Calculated properties

According to PET-OMat-S (machine-learned potential), RuPdSi2 (space group P21) has a compression modulus of 196 GPa.